Computed values

## [CeF₅(OH)]2− in water, octahedral, singlet
ωB97M-V/SMD//B3LYP-D4 with no outer waters results
intrinsic atomic orbital charge on Ce: 1.30 e
mean intrinsic atomic orbital charge per F ligand: -0.57 e
intrinsic atomic orbital charge on the hydroxide ligand: -0.46 e
intrinsic atomic orbital charge on the most positive H: 0.379 e